low-density a-InGaZnO4 model with ρ = 4.75 g·cm⁻³, O atom (bonded to 2 In and 1 Ga at 1.90 to 2.20 Å), quenched structure 8, no defects; r2SCAN with semicore states (remark: such values missed their lab check; a learned potential made the glass); quadrupole coupling C_Q of ¹⁷O 5.26 MHz